Calculated properties

crystal, system, method, remark, net per-cycle Mo growth at 100 °C [atoms/nm²], net per-cycle Mo growth at 200 °C [atoms/nm²], net per-cycle Mo growth at 300 °C [atoms/nm²], net per-cycle Mo growth at 400 °C [atoms/nm²]
"thermal-mode ALD Mo on Mo(111) (precursor: MoO2Cl2, co-reactant: CH3OH)", "doses: 10 Pa for 2 s then 100 Pa for 10 s, with 5 s purges", a mean-field microkinetic model on RPBE//rev-vdW-DF2 (worse than guessing on published processes), "this model missed its lab check; no growth of Mo; that may be false, as this functional puts deposition too far uphill", 0.00, 0.00, 0.00, -0.0052